Crystal  Symmetry  System  Method  Remark  Result
Si(111)-Cl surface with 1.7 nm⁻² of additional adsorbed Cl on top of one Cl per top Si atom  -  reaction Cl(g) → Cl(surface), 1.15 nm² cell  RPBE//r2SCAN+rVV10  r2SCAN+rVV10 missed its lab check on metals; a rebuilt layer, which a real surface needn't reach  average ΔE of reaction over the coverage range from zero to the present coverage -1.17 eV
gas-phase reaction AlF3(PH3) → AlF3 + PH3  -  -  r2SCAN-D4//PBE0-D3(BJ)  this method missed its lab check  bond dissociation enthalpy, ΔH_298 87.0 kJ/mol
wurtzite GaN with Mg on 12.5% of the cation sites and Si on 12.5% of the cation sites  -  stress-free, one quasi-random Ga36Mg6Si6N48 cell  r2SCAN+rVV10  -  effective coordination number around Ga 3.9; average bond distance of Ga to its bonded neighbors 1.939 Å; effective coordination number around Si 3.9; average bond distance of Si to its bonded neighbors 1.777 Å; effective coordination number around Mg 3.9; average bond distance of Mg to its bonded neighbors 2.030 Å
H-terminated Si0.5Ge0.5(100)-(2×1) with one H per dimer atom  -  etch step (*Ge)(*GeH)(*Si)SiF + HF(g) → (*GeH)(*Si)SiF2 + *GeH (HF breaking the Si-Ge back bond), at the Si that starts bonded to F at 1.61, Si at 2.36, Ge at 2.39 and Ge at 2.46 Å, whose 2.39 Å bond breaks, 1.22 nm² cell  transition-state theory on HSE06-D3(BJ)//r2SCAN+rVV10 with a ωB97M-V cluster correction  r2SCAN+rVV10 missed its lab check on barriers; one random arrangement of the alloy  decadic logarithm of the barrier-crossing frequency per vacant site in s⁻¹ from the gas at 1 Torr and 25 °C -18.0; decadic logarithm of the barrier-crossing frequency per vacant site in s⁻¹ from the gas at 1 Torr and 250 °C -9.0; decadic logarithm of the barrier-crossing frequency per vacant site in s⁻¹ from the gas at 1 Torr and 600 °C -4.1; log₁₀ of the surface reaction rate constant k (s⁻¹) from the adsorbed state at 25 °C -13.7; log₁₀ of the surface reaction rate constant k (s⁻¹) from the adsorbed state at 250 °C -2.6; log₁₀ of the surface reaction rate constant k (s⁻¹) from the adsorbed state at 600 °C 3.3
Ti(NH2)2⁻ formation through loss of neutral NH2 in DEA to gaseous Ti(NH2)3  -  -  B2GP-PLYP-D3(BJ)//ωB97X-D3(BJ)  not checked against measurements; spin-contaminated  thermodynamic threshold energy at 0 K 3.79 eV
polar o-ZrO2 with 3.12% of the cations replaced by Ca and 1.56% of the O sites left vacant as compensation  -  clamped to the polar phase's (111) plane at -2% biaxial strain, in its own lowest orientation, one quasi-random Zr31CaO63 cell  DFT (PBEsol)  not checked against measurements  theoretical band gap (counting any defect levels) 3.54 eV
Al3Ni2  P-3m1, #164  H interstitial, most stable site, H next to 1 Ni and 1 Al  DFT (r2SCAN)  rough, from a coarse k-mesh  V_rel 2.0 Å3
amorphous SiO2 with 4.1 OH per nm²  -  C atom (in a molecule with no bond to the surface; bonded to 3 H and N; one of 6 alike) of intact adsorbed HfCp(NMe2)3, coverage 0.69 per nm²  r2SCAN ΔSCF on r2SCAN+rVV10 geometries  its lab check passed, but had no case like this; one small patch, and a learned potential made the glass; the surface is metastable, as it has a lower form; at best metastable, as a reacted form is lower  BE(C 1s) relative to E_vac of the surface prior to adsorption (single-line experimental calibration) 290.91 eV
baddeleyite-type HfO2  -  complex formed by Sn on the Hf site and a missing O atom, on the O site with 3 Hf neighbours at a mean 2.08 Å, net spin 0 μB at charge 0 and 1 μB at charge -1  DFT (r2SCAN)  the host also self-traps holes; such values missed their lab check  FWHM at 0 K of the luminescence from hole capture by a centre of charge -1 0.44 eV
wurtzite Al0.75Sc0.25N doped with 8.33% B on the cation sites  -  (0001) film at +1% biaxial strain, one quasi-random Al32Sc12B4N48 cell  r2SCAN+rVV10  -  density 3.291 g cm⁻³; effective polar optical phonon frequency in the plane normal to c 598 cm^-1; effective polar-mode frequency along the c-axis 515 cm^-1
α-O2Te  -  Ga on the Te site  DD-RSH-CAM  a lower state may be missing; the carriers may be the host's own; a charge may not be stable; the host's gap may be too wide  (-/3-) level relative to the valence band maximum 4.02 eV; (-/3-) level's depth below the conduction band minimum 0.91 eV
Pca2_1 HfO2:(La,Y) with 6.25% La and 6.25% Y on the cation sublattice and 3.12% charge-compensating V_O on the O sublattice  -  stress-free, one quasi-random Hf28La2Y2O62 cell, single domain, axis 1 the long one and 3 along the polarization as counted from fluorite  r2SCAN+rVV10  not checked against measurements  elastic constant C44 67 GPa; elastic constant C55 69 GPa; elastic constant C66 91 GPa
SrTiO3  Pm-3m  cubic perovskite structure, in tension along [111], other stresses relaxed  DFT (r2SCAN)  in r2SCAN the structure is unstable, or nearly so, even before it's strained; run without spin, though a magnetic state lies lower at the highest stress  length of the most stretched Sr–O bond at 0% tensile strain 2.762 Å; length of the most stretched Sr–O bond at 1% tensile strain 2.779 Å; length of the most stretched Sr–O bond at 2.5% tensile strain 2.803 Å; length of the most stretched Sr–O bond at 5% tensile strain 2.845 Å; length of the most stretched Sr–O bond at 7.5% tensile strain 2.888 Å; length of the most stretched Sr–O bond at 10% tensile strain 2.932 Å
MoCl4 adsorbed on Si-terminated Mo3Si(110)  -  -  r2SCAN+rVV10//rev-vdW-DF2  the same calculation in rev-vdW-DF2 missed its lab check on binding energies  harmonic Gibbs free energy of adsorption at 10 Pa and 200 °C -1.50 eV; harmonic Gibbs free energy of adsorption at 10 Pa and 300 °C -1.20 eV; harmonic Gibbs free energy of adsorption at 10 Pa and 400 °C -0.91 eV
N atom adsorbed on bare NiAl(110)  -  coverage 1.08 per nm²  r2SCAN+rVV10  this method missed its lab check; a bond of the surface opens  E_ad (negative values indicate attraction to the surface) -5.32 eV; adsorption energy relative to ½ N2 -0.53 eV
zinc-blende AlAs  -  Ag interstitial  r2SCAN with HSE06 band edges  a lower state may be missing; less sure for a partly filled d or f shell  (+/0) level relative to the valence band maximum 1.91 eV; (+/0) level's depth below the conduction band minimum 0.18 eV